Calculations on hexagonal Ba6Y2Ti4O17 [P63/mmc, no. 194] with HSE06 yield an electronic permittivity of 3.89, a refractive index of 1.97, a birefringence of 0.049, a reflectance below the gap of 0.107 and an electronic polarisability of 53.1 Å³ per formula unit.

Calculations on orthorhombic Sb2O2(SO4) [P21212, no. 18] with HSE06 yield an electronic permittivity of 3.48, a refractive index of 1.87, a birefringence of 0.133, a reflectance below the gap of 0.091 and an electronic polarisability of 14.5 Å³ per formula unit.

With r2SCAN and HSE06, we obtain for hexagonal Y3NiAlS7 [P63, no. 173] an electronic permittivity of 6.32, an ionic permittivity of 8.35, a refractive index of 2.51, a birefringence of 0.040, a reflectance below the gap of 0.186 and an electronic polarisability of 37.3 Å³ per formula unit.

With HSE06, we obtain for monoclinic Sr3Ti2VO9 [C2/m, no. 12] an electronic permittivity of 5.25, a refractive index of 2.29, a birefringence of 0.034, a reflectance below the gap of 0.154 and an electronic polarisability of 24.8 Å³ per formula unit.

Calculations on cubic TiCoRuAl [F-43m, no. 216] with HSE06 yield an electronic permittivity of 29.1, a refractive index of 5.40, a birefringence of 0.000, a reflectance below the gap of 0.472 and an electronic polarisability of 11.2 Å³ per formula unit.

With HSE06, we obtain for tetragonal zirconium orthogermanate [I41/a, no. 88] an electronic permittivity of 4.28, a refractive index of 2.07, a birefringence of 0.053, a reflectance below the gap of 0.121 and an electronic polarisability of 7.84 Å³ per formula unit.

Calculations on orthorhombic AgBiSF2 [Cmcm, no. 63] with HSE06 yield an electronic permittivity of 4.60, a refractive index of 2.15, a birefringence of 0.187, a reflectance below the gap of 0.133 and an electronic polarisability of 12.8 Å³ per formula unit.

With HSE06, we obtain for orthorhombic Ba5Nb2O10 [Cmc21, no. 36] an electronic permittivity of 3.85, a refractive index of 1.96, a birefringence of 0.054, a reflectance below the gap of 0.106 and an electronic polarisability of 33.9 Å³ per formula unit.

With HSE06, we obtain for Li2SnF6 [P42/mnm] an electronic permittivity of 2.07, a refractive index of 1.44, a birefringence of 0.019, a reflectance below the gap of 0.032 and an electronic polarisability of 6.30 Å³ per formula unit.

Calculations on monoclinic MnBr2·2H2O [C2/m, no. 12] with HSE06 yield an electronic permittivity of 2.97, a refractive index of 1.72, a birefringence of 0.143, a reflectance below the gap of 0.070 and an electronic polarisability of 12.2 Å³ per formula unit.

With r2SCAN, we obtain for monoclinic BaScBS4 [P21/m, no. 11] (remark: has imaginary modes) an electronic permittivity of 5.93, a refractive index of 2.43, a birefringence of 0.161, a reflectance below the gap of 0.174, an electronic polarisability of 21.9 Å³ per formula unit and a highest polar longitudinal frequency of 692 cm-1.

With r2SCAN, we obtain for hexagonal Sc2(HPO3)3 [P63/m, no. 176] an electronic permittivity of 2.62, an ionic permittivity of 3.17, a refractive index of 1.62, a birefringence of 0.045, a reflectance below the gap of 0.056 and an electronic polarisability of 19.6 Å³ per formula unit.

With HSE06, we obtain for beta-tellurium(VI) oxide an electronic permittivity of 4.26, a refractive index of 2.06, a birefringence of 0.083, a reflectance below the gap of 0.121 and an electronic polarisability of 5.74 Å³ per formula unit.

Calculations on MnSb2O4 [P42/mbc] with HSE06 yield an electronic permittivity of 4.22, a refractive index of 2.05, a birefringence of 0.079, a reflectance below the gap of 0.119 and an electronic polarisability of 14.2 Å³ per formula unit.

With r2SCAN and r2SCAN+rVV10, we obtain for monoclinic Ba3Sn2S7 [P21/c, no. 14] an electronic permittivity of 4.88, an ionic permittivity of 7.40, a refractive index of 2.21, a birefringence of 0.032, a reflectance below the gap of 0.142 and an electronic polarisability of 46.5 Å³ per formula unit.

Calculations on monoclinic Ni2VO3(PO4) [Cm, no. 8] with r2SCAN+U and HSE06 yield an electronic permittivity of 3.98, an ionic permittivity of 6.65, a refractive index of 2.00, a birefringence of 0.049, a reflectance below the gap of 0.110 and an electronic polarisability of 14.5 Å³ per formula unit.